Simulation summary

formula; symmetry; system; theory; remark; result
SnSSe; Cm, monoclinic; -; PBE+D3(BJ); -; calculated minimum direct energy gap 0.904 eV
HfNi3; P6_3/mmc, hexagonal; (0001) surface, 8.6 Å slab; DFT-PBEsol; doubtful; average DOS within approximately ±0.2 eV of the Fermi level 0.617 states/eV per atom
ordered Cs0.5Rb0.5I; R-3m, rhombohedral; (11-20) surface, 5.4 Å slab; MACE-MPA-0 (machine-learned potential); -; γ_surf 0.15 J m⁻²
Ga2AlAs2Sb; P3m1; Sn substituting for Al, 1 in 4; DFT-r2SCAN; -; calculated gap between the highest occupied and lowest unoccupied levels 0.000 eV
TiGeSi; Fdd2; (010) surface, 10.8 Å film; rev-vdW-DF2; -; average DOS within approximately ±0.2 eV of the Fermi level 0.665 states/eV per atom
Ga3Se2S; Cm, monoclinic; two-dimensional crystal, N = 2 layers; DFT-PBE; -; E_vac − E_CBM 3.96 eV
ilmenite NaBiO3; R-3; (11-20) surface, 11.2 Å film; DFT-HSE06; -; calculated minimum direct energy gap 2.395 eV
Ca6MnN5; P63/mcm; neutral F interstitial, 24-atom cell; DFT-HSE06; -; "calculated gap between the highest occupied and lowest unoccupied levels 1.788 eV; net magnetic moment of the simulation cell (spin only) 3 Bohr magnetons; maximum local spin moment 2.044 Bohr magnetons"